Computed values

Al4CuRh (I422, No. 97)
functional: PET-MAD-S 1.6 (machine-learned potential)
bulk modulus: 112 GPa

S9Sb8Se3 (Pm, No. 6)
functional: SevenNet-0+D3(BJ) (machine-learned potential)
bulk modulus: 30 GPa

GeHf2O8Si (Cmmm, No. 65)
functional: r²SCAN
bulk modulus: 251 GPa

Ge18SiSn (Cm, No. 8)
functional: PET-OMat-S (machine-learned potential)
bulk modulus: 55 GPa

CdS2Zn (P-4m2, No. 115)
functional: Stillinger-Weber (force field)
bulk modulus: 74 GPa

Pb2TeS (P4/mmm)
functional: PET-OMat-S (machine-learned potential)
bulk modulus: 47 GPa

Co3Nb3Ni5 (Cm, No. 8)
functional: MACE-MPA-0 (machine-learned potential)
bulk modulus: 224 GPa

BiSSbTe2 (R3m, No. 160)
functional: MACE-MPA-0+D3(BJ) (machine-learned potential)
bulk modulus: 33 GPa

MoP3TaW (P3m1, No. 156)
functional: PET-OMat-S (machine-learned potential)
bulk modulus: 212 GPa

Br3ClNa4 (Pm-3m, No. 221)
functional: PBEsol
bulk modulus: 23 GPa

PdAg2ZnAl4 (Amm2)
functional: PET-OMAD-S (machine-learned potential)
bulk modulus: 99 GPa

L10 NiPd
functional: MACE-MPA-0 (machine-learned potential)
bulk modulus: 175 GPa

BaI2Li4Se2 (P4/mmm, No. 123)
functional: SevenNet-l3i5 (machine-learned potential)
bulk modulus: 20 GPa

HfSi8TiV2 (Cm, No. 8)
functional: PET-OMat-S (machine-learned potential)
bulk modulus: 142 GPa

Ca6Ge2OS (C2/m, No. 12)
functional: LDA
bulk modulus: 53 GPa

Cu4HgSe8Si2Zn (C2, No. 5)
functional: PET-OMAD-S (machine-learned potential)
bulk modulus: 68 GPa